Crystal  Space group  Theory  Contrast of the reflectance between polarisations at 1064 nm [points]
AsCuOSm  #129  r²SCAN+rVV10  71